Crystal, Symmetry, Case, Functional, Calculated lowest direct bandgap [eV]
NaGeBiTe3(11-20), P3m1, slab thickness = 4.3 Å, HSE06, 1.971
Rb4GaI5(100), I4, slab thickness = 22.5 Å, PBEsol, 3.022
CoCl3, P-31m, "two-dimensional (2D) nanosheet, 3 monolayers", HISS, 4.024
Pb3Sn2Se2Te3(11-20), R3m, slab thickness = 6.6 Å, HSE06, 0.994
RaCd2As2, P-3m1, "(11-20) surface, 9.1 Å film", HSE06, 0.910
RbAu3Si(11-20), R3m, slab thickness = 6.8 Å, TASK, 0.962
KCaBr3, R-3, "(0001) surface, 14.3 Å film", HSE12, 6.007
PbAl2ZrO6(11-20), P-3m1, slab thickness = 5.2 Å, HSE06, 3.092